Simulation summary

monoclinic Mg2BeHgZn2S6 (C2) | PET-OMAD-S (machine-learned potential) | bulk modulus 68 GPa
orthorhombic Ag3PS4 (silver thiophosphate) (Pmn21) | CHGNet 0.3.0 (machine-learned potential) (remark: without LO-TO splitting) | highest zone-center phonon frequency 387 cm⁻¹